First-principles data

Calculations on N_O near the a-HfO2/a-In3GaZn2O8 interface (layer: amorphous In3GaZn2O8, distance from interface 1: 2.6 Å, bonded atoms: 3 In + 1 Zn) with hybrid DFT (HSE06) (remark: one site in one model; a metastable level; the glass itself may hold the carrier; includes a wider rearrangement of the stack; this method missed its lab check; includes rebonding) yield a vertical trap level E_T − E_V(a-In3GaZn2O8) for charge 0 → +1 of -0.30 eV, an E_rel (q: 0 → +1, after the vertical transition) of 2.14 eV and a ΔQ (+1/0) of 16.6 amu^½ Å.